oxygen vacancy with incorporated fluorine near the interface between amorphous La₂O₃ and the amorphous SiO₂ beneath it (6.1 Å deep in a-La₂O₃, measured from interface 1) was studied in HISS (remark: one site in one model; includes a wider rearrangement of the stack; not checked against measurements), where its energy gain on capture of a free F atom (positive if bound) without change of the charge state +1 equals 7.12 eV and its F binding energy with EF at the conduction band edge of a-La₂O₃ (free-atom reference, positive = bound) equals 5.31 eV.